Simulation summary

PBEsol on r²SCAN geometries predicts that amorphous TaN with one Ta atom replaced by Pd (sample mean, one value per site) (remark: not checked against measurements; a learned potential made the glass; some hops end in hardly any well; sites were chosen for an easy hop of the host's atom) has a barrier to hop into a neighbouring Ta vacancy of 0.16 eV.

r²SCAN+SOC predicts that Y2Rh3Ge (R-3m) (relaxed using the r2SCAN functional) has a mean Fermi velocity of 5.16 ×10⁵ m/s.